Computed values

r2SCAN run on KLi4NbO5 [P-1] finished: average on-site force constant of K = 43 N/m, average on-site force constant of Li = 90 N/m, average on-site force constant of Nb = 565 N/m, average on-site force constant of O = 196 N/m
r2SCAN+rVV10 run on NH4Al(BH4)4 [Fddd] (remark: without LO-TO splitting) finished: highest phonon wavenumber at q = 0 (without LO–TO splitting) = 3324 1/cm